| Formula | Space group | Method | Remark | Heat of formation [eV per atom] |
|---|---|---|---|---|
| monoclinic PbMgSeTe | P2/m, No. 10 | optPBE-vdW | doubtful: it includes the strain energy of another functional's geometry | -0.74 |